Relaxed structures from a DFT study of N on C's site at the C core of the 90° Shockley partial in SiC (F-43m)

They can include metastable forms and reference structures, such as a clean host or a free molecule. Learned potentials proposed many of the starting structures, and made any amorphous part.

The defect in the dipole's cell (C287NSi288, charge -1), relaxed in r2SCAN:
576
Lattice="15.0888 -15.1411 0.0158 16.9147 15.1411 -0.0209 0 0 12.3218" pbc="T T T"
C 15.713 -12.928 0.025
Si 17.459 -12.288 0.022
C 12.057 -10.417 0.023
C 17.395 -10.401 0.013
Si 13.836 -9.781 0.019
C 8.445 -7.888 0.024
C 13.822 -7.884 0.012
Si 15.606 -7.256 0.008
Si 10.241 -7.245 0.011
C 15.64 -5.364 0.003
Si 22.672 -4.804 0.006
Si 6.601 -4.699 0.018
Si 12.088 -4.716 0.003
C 27.819 -2.88 0.035
C 6.527 -2.806 0.013
Si 2.874 -2.197 0.023
C 2.622 -0.31 0.044
C 14.293 -0.312 -0.002
C 29.35 -0.327 0
Si 0.814 0.32 0.022
Si 6.054 0.36 0.023
C 27.269 2.166 0.025
Si 23.553 2.733 0.047
Si 29.041 2.821 0.015
Si 12.825 2.905 -0.005
C 18.155 4.732 -0.005
C 23.555 4.668 0.024
C 12.867 4.772 0
Si 19.954 5.348 0
Si 25.358 5.317 0.016
Si 14.629 5.386 -0.002
C 9.339 7.247 -0.011
C 19.968 7.249 0.003
C 14.634 7.263 0.004
Si 11.099 7.872 0.012
Si 16.399 7.893 0.001
Si 21.758 7.88 0.01
C 11.07 9.738 0.034
C 16.361 9.779 0.003
C 21.733 9.784 0.003
Si 12.812 10.392 0.015
Si 18.126 10.41 0.001
C 18.032 12.298 -0.001
Si 14.451 12.928 0.006
Si 24.411 -2.297 0.087
Si 27.505 0.26 0.054
Si 10.915 0.505 0.136
N 24.437 -0.561 0.163
Si 8.816 0.507 1.167
C 20.034 -10.368 1.532
C 16.49 -7.886 1.547
C 21.777 -7.881 1.532
Si 18.259 -7.253 1.542
Si 23.548 -7.283 1.541
C 12.964 -5.352 1.549
C 18.285 -5.373 1.539
C 23.538 -5.436 1.543
Si 20.059 -4.758 1.536
Si 9.367 -4.664 1.513
Si 14.77 -4.729 1.545
C 20.135 -2.878 1.53
C 14.876 -2.835 1.543
C 9.41 -2.733 1.452
Si 21.91 -2.28 1.537
Si 11.337 -2.15 1.526
Si 16.695 -2.204 1.532
C 22.171 -0.4 1.492
C 16.936 -0.318 1.518
Si 18.77 0.305 1.486
Si 30.182 0.309 1.55
C 3.265 2.228 1.543
C 13.648 2.224 1.535
C 18.964 2.196 1.518
C 8.451 2.321 1.466
Si 20.805 2.791 1.52
Si 4.985 2.903 1.522
Si 15.426 2.854 1.533
Si 10.202 2.952 1.521
C 15.495 4.741 1.536
C 20.85 4.701 1.536
C 10.221 4.801 1.533
Si 6.699 5.404 1.505
Si 11.989 5.393 1.537
Si 17.276 5.37 1.535
C 11.986 7.257 1.547
C 17.291 7.261 1.54
Si 13.745 7.889 1.543
Si 19.072 7.89 1.541
C 13.709 9.763 1.549
C 19.041 9.786 1.542
Si 15.458 10.407 1.544
Si 20.821 10.428 1.542
C 15.368 12.289 1.541
Si 17.107 12.933 1.539
C 16.902 14.823 1.537
C 13.058 -12.933 1.57
Si 14.816 -12.298 1.567
C 14.742 -10.406 1.559
Si 11.135 -9.81 1.565
Si 16.507 -9.773 1.553
C 11.131 -7.888 1.555
Si 12.93 -7.255 1.553
Si 7.547 -7.239 1.565
C 7.551 -5.301 1.553
Si 25.277 -4.776 1.594
C 25.225 -2.901 1.647
C 3.827 -2.816 1.565
Si 26.946 -2.209 1.595
Si 5.611 -2.146 1.576
C 26.798 -0.399 1.59
C 5.342 -0.258 1.621
C 11.756 -0.298 1.586
Si 3.485 0.342 1.575
Si 13.5 0.332 1.553
C 24.415 2.055 1.61
Si 26.294 2.696 1.574
C 26.252 4.655 1.554
Si 22.662 5.312 1.563
C 22.67 7.242 1.551
Si 24.034 0.157 1.724
C 9.093 -0.276 2.893
Si 8.601 -2.104 3.024
C 19.548 -0.338 3.047
Si 21.359 0.258 2.997
Si 7.581 2.949 3.015
C 7.583 4.804 3.04
C 15.721 -12.926 3.107
Si 17.468 -12.288 3.103
C 12.064 -10.412 3.104
C 17.399 -10.403 3.093
Si 13.841 -9.778 3.098
Si 19.152 -9.761 3.082
C 8.444 -7.89 3.102
C 13.827 -7.883 3.092
C 19.132 -7.889 3.08
Si 15.609 -7.254 3.087
Si 20.896 -7.273 3.074
Si 10.237 -7.235 3.09
C 15.643 -5.364 3.083
C 20.901 -5.418 3.076
C 10.256 -5.303 3.075
Si 22.668 -4.843 3.08
Si 12.079 -4.704 3.088
Si 17.429 -4.734 3.078
Si 6.653 -4.641 3.099
C 22.675 -3.023 3.073
C 27.848 -2.891 3.113
C 12.162 -2.804 3.095
C 17.53 -2.848 3.073
C 6.647 -2.672 3.098
Si 2.869 -2.199 3.1
Si 14.021 -2.189 3.086
Si 19.323 -2.224 3.066
C 2.634 -0.308 3.101
C 14.294 -0.304 3.105
C 29.393 -0.322 3.107
Si 0.831 0.321 3.093
Si 10.865 0.349 3.089
Si 16.103 0.326 3.075
Si 27.548 0.276 3.058
C 21.666 2.147 3.08
C 11.016 2.241 3.056
C 16.285 2.214 3.069
C 27.283 2.179 3.107
C 5.826 2.351 3.073
Si 18.09 2.84 3.062
Si 29.051 2.829 3.09
Si 12.79 2.861 3.07
C 12.846 4.743 3.075
C 18.16 4.735 3.071
C 23.558 4.652 3.116
Si 25.359 5.315 3.092
Si 9.345 5.407 3.067
Si 14.618 5.371 3.075
Si 19.96 5.353 3.075
C 9.339 7.26 3.073
C 14.627 7.252 3.081
C 19.978 7.261 3.079
Si 11.102 7.874 3.085
Si 16.395 7.888 3.08
Si 21.774 7.898 3.086
C 11.08 9.734 3.101
C 16.359 9.774 3.083
C 21.764 9.824 3.081
Si 12.824 10.385 3.093
Si 18.123 10.408 3.082
C 18.028 12.296 3.079
Si 14.472 12.931 3.085
Si 24.357 -2.332 3.241
Si 6.017 0.5 3.222
Si 23.553 2.706 3.155
C 23.878 -0.527 3.698
Si 8.109 0.511 4.253
C 22.324 -0.503 4.382
C 8.441 2.322 4.55
Si 14.82 -12.296 4.649
C 14.743 -10.405 4.64
C 20.033 -10.364 4.632
Si 11.155 -9.781 4.641
Si 16.509 -9.772 4.633
C 11.142 -7.871 4.631
C 16.491 -7.885 4.628
C 21.779 -7.88 4.615
Si 18.26 -7.254 4.62
Si 23.548 -7.279 4.629
Si 7.546 -7.238 4.641
Si 12.936 -7.247 4.63
C 12.97 -5.35 4.624
C 18.286 -5.375 4.618
C 23.545 -5.427 4.633
C 7.55 -5.304 4.638
Si 20.061 -4.765 4.613
Si 9.364 -4.665 4.627
Si 14.773 -4.728 4.622
C 20.135 -2.893 4.608
C 3.81 -2.834 4.635
C 14.88 -2.839 4.619
C 9.402 -2.735 4.622
Si 21.913 -2.327 4.591
Si 26.973 -2.26 4.642
Si 11.293 -2.152 4.65
Si 16.693 -2.203 4.612
Si 5.577 -2.147 4.636
C 26.789 -0.372 4.6
C 16.932 -0.317 4.61
Si 13.435 0.344 4.641
Si 18.738 0.314 4.585
Si 30.213 0.315 4.631
C 3.259 2.228 4.633
C 13.636 2.227 4.614
C 18.95 2.205 4.604
Si 20.782 2.814 4.601
Si 26.36 2.805 4.65
Si 4.982 2.909 4.626
Si 10.196 2.906 4.594
Si 15.423 2.851 4.609
C 15.492 4.739 4.615
C 20.843 4.716 4.618
C 26.286 4.713 4.635
C 10.217 4.771 4.602
Si 22.656 5.324 4.637
Si 6.701 5.402 4.591
Si 11.983 5.382 4.616
Si 17.276 5.367 4.613
C 22.668 7.249 4.628
C 11.983 7.25 4.624
C 17.289 7.257 4.619
Si 13.746 7.879 4.622
Si 19.07 7.885 4.62
C 13.714 9.749 4.627
C 19.037 9.779 4.621
Si 15.462 10.401 4.625
Si 20.816 10.418 4.62
C 15.378 12.285 4.626
Si 17.118 12.933 4.624
C 16.934 14.825 4.627
C 13.06 -12.931 4.657
Si 25.301 -4.812 4.668
C 25.285 -2.966 4.716
C 5.169 -0.284 4.69
C 11.574 -0.267 4.692
Si 3.424 0.333 4.661
C 24.575 2.13 4.724
Si 25.026 0.247 4.917
C 7.829 -0.285 5.963
Si 21.507 0.258 6.008
Si 19.332 -2.22 6.136
Si 8.32 -2.139 6.097
C 19.622 -0.338 6.082
Si 16.09 0.325 6.142
Si 27.58 0.263 6.133
C 21.692 2.157 6.117
C 5.878 2.255 6.15
C 11.073 2.349 6.15
Si 18.082 2.843 6.143
Si 7.59 2.934 6.103
C 7.581 4.79 6.125
Si 9.346 5.389 6.142
C 9.34 7.242 6.149
C 15.72 -12.925 6.193
Si 17.465 -12.285 6.186
C 12.059 -10.412 6.185
C 17.4 -10.397 6.175
Si 13.84 -9.778 6.18
Si 19.151 -9.743 6.165
C 8.444 -7.882 6.184
C 13.824 -7.881 6.173
C 19.138 -7.87 6.161
Si 15.608 -7.253 6.168
Si 20.907 -7.254 6.156
Si 10.241 -7.241 6.171
C 15.642 -5.362 6.164
C 20.926 -5.383 6.157
C 10.271 -5.328 6.155
Si 22.7 -4.786 6.169
Si 6.601 -4.698 6.178
Si 12.088 -4.714 6.164
Si 17.43 -4.733 6.157
C 22.753 -2.905 6.164
C 27.848 -2.912 6.184
C 6.527 -2.806 6.174
C 12.192 -2.822 6.16
C 17.532 -2.845 6.151
Si 2.879 -2.198 6.188
Si 14.029 -2.195 6.158
C 2.634 -0.31 6.215
C 14.29 -0.311 6.158
C 29.381 -0.336 6.17
Si 0.833 0.322 6.198
Si 6.055 0.36 6.185
C 16.277 2.215 6.15
C 27.279 2.161 6.192
Si 23.553 2.749 6.204
Si 29.053 2.83 6.178
Si 12.824 2.906 6.154
C 18.154 4.734 6.155
C 23.554 4.678 6.182
C 12.866 4.773 6.158
Si 25.356 5.328 6.171
Si 14.629 5.385 6.158
Si 19.954 5.351 6.158
C 14.634 7.261 6.164
C 19.968 7.25 6.163
Si 11.103 7.859 6.17
Si 16.4 7.891 6.162
Si 21.759 7.88 6.167
C 11.081 9.718 6.194
C 16.363 9.776 6.166
C 21.733 9.784 6.162
Si 12.827 10.364 6.168
Si 18.128 10.408 6.164
C 18.036 12.296 6.166
Si 14.474 12.912 6.166
Si 24.525 -2.322 6.304
Si 10.915 0.504 6.296
C 25.055 -0.504 6.739
Si 8.816 0.506 7.328
C 26.582 -0.491 7.516
C 9.41 -2.733 7.613
C 22.145 -0.384 7.599
Si 18.756 0.31 7.641
C 8.451 2.319 7.627
C 13.059 -12.934 7.734
Si 14.819 -12.297 7.73
C 14.741 -10.406 7.72
C 20.033 -10.369 7.693
Si 11.132 -9.806 7.724
Si 16.507 -9.772 7.714
C 11.13 -7.886 7.715
C 16.49 -7.885 7.708
C 21.775 -7.885 7.693
Si 12.929 -7.254 7.713
Si 18.26 -7.252 7.702
Si 23.546 -7.295 7.702
Si 7.546 -7.235 7.725
C 23.539 -5.451 7.705
C 12.964 -5.352 7.709
C 18.287 -5.371 7.698
C 7.55 -5.3 7.714
Si 20.063 -4.755 7.695
Si 9.367 -4.662 7.674
Si 14.768 -4.729 7.704
C 20.139 -2.872 7.682
C 3.829 -2.817 7.729
C 14.873 -2.835 7.703
Si 21.915 -2.274 7.685
Si 26.959 -2.324 7.727
Si 11.337 -2.15 7.687
Si 16.69 -2.203 7.69
Si 5.613 -2.147 7.738
C 11.756 -0.297 7.748
C 16.929 -0.317 7.676
Si 3.491 0.342 7.742
Si 13.499 0.332 7.714
Si 30.177 0.311 7.713
C 3.267 2.228 7.707
C 13.647 2.225 7.696
C 18.959 2.199 7.676
Si 26.272 2.721 7.724
Si 20.798 2.799 7.677
Si 4.987 2.903 7.684
Si 10.202 2.949 7.682
Si 15.426 2.854 7.694
C 15.495 4.741 7.698
C 20.848 4.706 7.696
C 26.245 4.665 7.709
C 10.221 4.797 7.694
Si 22.658 5.321 7.723
Si 6.699 5.401 7.666
Si 11.989 5.388 7.699
Si 17.277 5.369 7.697
C 11.986 7.25 7.71
C 22.669 7.247 7.711
C 17.29 7.26 7.703
Si 13.745 7.881 7.707
Si 19.072 7.888 7.704
C 13.709 9.756 7.716
C 19.042 9.784 7.706
Si 15.46 10.399 7.708
Si 20.822 10.426 7.704
C 15.37 12.283 7.709
Si 17.109 12.93 7.705
C 16.895 14.821 7.707
Si 25.289 -4.839 7.77
C 25.26 -3.003 7.847
C 5.346 -0.259 7.784
C 24.381 2.105 7.796
Si 23.897 0.228 7.966
C 9.093 -0.277 9.055
Si 21.33 0.259 9.141
Si 19.15 -9.763 9.244
C 19.129 -7.891 9.241
Si 15.605 -7.258 9.247
Si 20.893 -7.277 9.235
C 15.64 -5.367 9.242
C 20.896 -5.422 9.234
C 10.256 -5.304 9.236
Si 22.662 -4.852 9.235
Si 12.079 -4.704 9.249
Si 17.426 -4.737 9.237
C 22.662 -3.031 9.219
C 17.525 -2.849 9.229
Si 14.021 -2.189 9.247
Si 19.315 -2.226 9.22
Si 8.601 -2.105 9.186
C 19.534 -0.338 9.197
C 29.271 -0.334 9.211
Si 16.104 0.325 9.238
Si 27.388 0.262 9.185
C 21.655 2.149 9.238
C 11.016 2.24 9.218
C 16.285 2.213 9.231
C 27.243 2.162 9.245
C 5.827 2.35 9.235
Si 18.09 2.838 9.225
Si 29.033 2.815 9.243
Si 7.581 2.947 9.177
Si 12.791 2.86 9.232
C 12.846 4.741 9.239
C 18.16 4.734 9.234
C 7.582 4.8 9.201
Si 9.344 5.401 9.229
Si 14.618 5.37 9.239
Si 19.96 5.352 9.239
C 9.337 7.252 9.235
C 14.626 7.252 9.246
C 19.979 7.26 9.242
Si 16.395 7.886 9.244
Si 21.774 7.898 9.249
C 16.358 9.773 9.248
C 21.764 9.824 9.243
Si 18.123 10.406 9.245
C 18.027 12.294 9.243
Si 14.455 12.921 9.242
C 15.72 -12.927 9.268
Si 17.467 -12.288 9.265
C 12.051 -10.424 9.262
C 17.397 -10.404 9.254
Si 13.833 -9.785 9.258
C 8.443 -7.888 9.264
C 13.822 -7.888 9.252
Si 10.236 -7.235 9.252
Si 6.653 -4.642 9.261
C 27.832 -2.89 9.283
C 12.162 -2.804 9.256
C 6.648 -2.672 9.26
Si 2.868 -2.201 9.263
C 2.63 -0.309 9.264
C 14.294 -0.305 9.267
Si 0.826 0.321 9.256
Si 10.865 0.349 9.25
Si 23.532 2.745 9.328
C 23.547 4.674 9.284
Si 25.354 5.32 9.255
Si 11.104 7.856 9.257
C 11.083 9.707 9.282
Si 12.818 10.372 9.262
Si 24.342 -2.349 9.374
Si 6.019 0.5 9.385
C 23.824 -0.519 9.75
Si 8.11 0.511 10.415
C 22.288 -0.521 10.507
Si 21.888 -2.344 10.74
C 8.442 2.321 10.712
C 13.041 -12.937 10.805
Si 14.808 -12.304 10.805
C 14.735 -10.411 10.799
C 20.031 -10.366 10.793
Si 11.148 -9.789 10.803
Si 16.503 -9.777 10.794
C 11.139 -7.877 10.791
C 16.485 -7.89 10.788
C 21.775 -7.884 10.776
Si 12.933 -7.251 10.791
Si 18.255 -7.259 10.781
Si 23.544 -7.283 10.789
Si 7.546 -7.239 10.805
C 12.969 -5.353 10.784
C 18.278 -5.38 10.777
C 23.533 -5.433 10.791
C 7.55 -5.305 10.8
Si 20.05 -4.773 10.772
Si 25.284 -4.81 10.83
Si 9.364 -4.666 10.789
Si 14.771 -4.73 10.783
C 20.116 -2.9 10.76
C 3.81 -2.835 10.795
C 14.881 -2.841 10.78
C 9.402 -2.735 10.783
Si 11.294 -2.153 10.812
Si 16.695 -2.205 10.774
Si 26.932 -2.25 10.821
Si 5.576 -2.148 10.798
C 26.693 -0.364 10.781
C 16.937 -0.319 10.773
Si 3.423 0.332 10.82
Si 13.436 0.343 10.804
Si 18.745 0.31 10.753
Si 30.141 0.309 10.773
C 3.258 2.227 10.794
C 13.636 2.226 10.776
C 18.95 2.201 10.768
Si 15.424 2.85 10.772
Si 20.781 2.805 10.771
Si 26.337 2.789 10.816
Si 4.981 2.907 10.786
Si 10.197 2.905 10.757
C 15.493 4.738 10.777
C 20.843 4.711 10.783
C 26.277 4.701 10.792
C 10.217 4.771 10.765
Si 22.652 5.329 10.808
Si 6.699 5.399 10.752
Si 11.983 5.38 10.782
Si 17.276 5.365 10.776
C 11.984 7.246 10.794
C 17.289 7.256 10.782
C 22.667 7.251 10.794
Si 13.743 7.882 10.789
Si 19.071 7.884 10.783
C 13.707 9.757 10.798
C 19.038 9.777 10.782
Si 15.456 10.405 10.788
Si 20.816 10.417 10.782
C 15.363 12.292 10.785
Si 17.104 12.934 10.781
C 16.89 14.825 10.767
C 25.243 -2.956 10.871
C 5.168 -0.285 10.851
C 11.575 -0.267 10.854
C 24.548 2.117 10.878
Si 24.894 0.218 11.016
C 7.829 -0.285 12.125
C 19.637 -0.345 12.25
Si 21.543 0.232 12.196
Si 19.146 -9.747 12.325
C 19.131 -7.877 12.322
Si 20.898 -7.263 12.316
C 20.906 -5.399 12.317
C 10.271 -5.33 12.316
Si 17.428 -4.736 12.319
C 22.69 -2.949 12.316
C 12.193 -2.823 12.321
C 17.532 -2.847 12.314
Si 14.031 -2.196 12.32
Si 19.333 -2.225 12.301
Si 8.32 -2.139 12.258
Si 16.095 0.323 12.305
C 21.698 2.141 12.284
C 16.279 2.213 12.312
C 5.878 2.255 12.31
C 11.073 2.35 12.311
Si 18.084 2.84 12.308
Si 7.59 2.936 12.264
C 7.581 4.791 12.286
Si 9.345 5.393 12.304
